Computed values

TaAl3 (I4/mmm), D022 structure, in shear on (001) along [010], other stresses relaxed / r²SCAN (remark: past the first instability in r2SCAN) / relative volume change at 24.5% shear strain 4.8 % / relative volume change at 28% shear strain 6.1 % / relative volume change at 30% shear strain 6.8 % / relative volume change at 31.5% shear strain 7.3 % / relative volume change at 33.2% shear strain 7.8 %